Calculated properties

Task: estimate the DFT (r2SCAN) result for La2Ti2O7 [Cmc21].
Answer: net spin moment 0.00 μB per atom

Q: What does DFT (r2SCAN) give for orthorhombic AuSc3O6 [Pbca]?
A: The average volume per atom is 12.4 Å3/atom.

Task: estimate the DFT (r2SCAN) result for 312 MAX phase Ti3GeC2.
Answer: E_form -0.95 eV/atom

Task: estimate the DFT (r2SCAN) result for CaAuP [P63/mmc].
Answer: bulk modulus B 78 GPa

Task: estimate the r2SCAN+rVV10 result for orthorhombic Sr3TiO5 [Pmmn] (no spin).
Answer: density 4.97 g/cm3 and cohesive energy (E_coh) 6.03 eV/atom

Q: What does DFT (r2SCAN) give for cubic Ni2MnIn [Fm-3m]?
A: The density is 8.71 g/cm3, the signed distance to the hull of all other phases (positive above) is 49 meV per atom, the cohesive energy (E_coh) is 3.94 eV/atom and the electronic DOS g(E_F) is 0.83 per eV per atom.

Task: estimate the DFT (r2SCAN) result for trigonal Fe5Si [P-3m1] (remark: not an altermagnet).
Answer: spin polarisation of the current along its most favourable direction 0.00 %, maximum altermagnetic spin splitting 0.00 eV and avg. altermagnetic splitting ΔE_avg 0.000 eV

Task: estimate the DFT (r2SCAN) result for a (111) slab of tetragonal Sc3Au5 [P4/mmm].
Answer: surface energy per unit area 1.27 J m⁻²